- fluorine substituting for oxygen in amorphous InGaZnO₄, charge -1, as a fluoride ion, with two electrons trapped near it, with F bonded to Ga at 2.14 Å, In at 2.17 Å, In at 2.46 Å, In at 2.52 Å: DFT (r2SCAN) (remark: a learned potential made the glass) highest harmonic vibrational frequency of the defect atoms (host fixed) 387 cm^-1, net Bader charge of that fluorine atom -0.81 e